At the r2SCAN+rVV10 level, Ni2SeS (space group P4/nmm) shows a ρ of 5.58 g/cc, an energy above the convex hull of competing phases of 143 meV/atom, an energy of cohesion of 4.19 eV per atom and a DOS at EF of 1.11 per eV per atom.

According to r2SCAN meta-GGA, Sr4Cr3O10 (space group I4/mmm) has a highest magnetic moment on any atom of 1.71 μB, a μ_0M_s of 0.00 T and an abs(P(EF)) of 0.00 %.

According to PBEsol+DMFT at 600 K with a fixed double counting, paramagnetic, V6SbP (space group F4132) (double counting: fixed, bands: pbesol, kelvin: 600) has a band gap of the paramagnetic state from DMFT of 0.0 eV, a ratio of the DMFT effective mass to the band mass of 1.20, a DMFT Sommerfeld coefficient Cel/T per formula unit of 7.7 mJ/(mol K²), a maximum persistent local magnetic moment along one axis in the paramagnetic state (DMFT) of 0.10 μB and a largest unscreened (instantaneous) local moment along one axis within DMFT of 1.86 μB.

At the r2SCAN+rVV10 level, the (130) face of FrNdCdPo2Te (space group Cmcm) shows a γ_surf of 0.34 J/m².